{"compound": "otherwise hydrogen-terminated Si(001) 2x1 surface", "system": "reaction AsH3(g) → AsH2* + H* (dissociative adsorption) at the two atoms of one dimer (bare Si and bare Si), in-plane supercell area 2.36 nm²", "method": "HSE06-D3(BJ)//r2SCAN+rVV10 with a CCSD(T) cluster correction", "remark": "not checked against measurements", "E_ads before reaction (negative = bound) [eV]": -0.80, "reaction energy relative to the separated reactants [eV]": -2.64}
{"compound": "a-SiO2 with 4.1 F/nm²", "system": "ligand transfer F* + Hhfac → hfac* + HF, which hands hfac to a top Si atom (originally bonded to 3 O and 1 F), 1.45 nm² slab cell", "method": "HSE06-D3(BJ)//r2SCAN+rVV10", "remark": "not checked against measurements; one patch of a glass that a learned potential made", "E_ads before reaction (negative = bound) [eV]": -0.60, "reaction energy ΔE = E(separated products) − E(separated reactants) [eV]": 0.78, "energy of reaction from the isolated reactants to the adsorbed products, without desorption [eV]": 0.49, "reaction energy of the product desorption step [eV]": 0.28}